DFT results

* RhCdAuZn3 (I4/mmm): rev-vdW-DF2 (remark: doubtful: it includes the strain energy of another functional's geometry) energy of mixing from RhAu2Zn3 and RhCd2Zn3 in the P4/mmm structure -17.08 meV/atom